* TiVTaS₆ (P3m1), keeping the TiSnTaS₆ lattice: rVV10 total magnetic moment per atom 0.12 Bohr magnetons per atom
* Na2MnSnI6 (R3): PET-OMat-S (machine-learned potential) heat of formation -0.89 eV/atom
* CaMn₂As₂ (P-3m1), +3% (0001) biaxial strain, out-of-plane dimension fixed: r2SCAN+SOC (remark: not the ground state) total magnetic moment per atom 1.98 Bohr magnetons per atom
* Zr₃C₂S (P6₃/mmc): PBEsol heat of formation -1.32 eV/atom